## Hf2ZrPd4Ge2Si2 (Immm, No. 71)
BEEF-vdW results
density of states N(E) averaged over approximately E_F ± 0.4 eV: 0.362 states/eV per atom